DFT results

Q: What does TASK give for filled beta-cristobalite-type CsTaN2 (Fd-3m)?
A: The onset of strong absorption (10 per μm) is 3.145 eV, the reflectance at 589 nm is 16.79 %, the refractive index at 589 nm is 2.388, the extinction coefficient at 589 nm is 0.000, the refractive index at 193 nm is 1.665 and the extinction coefficient at 193 nm is 0.567.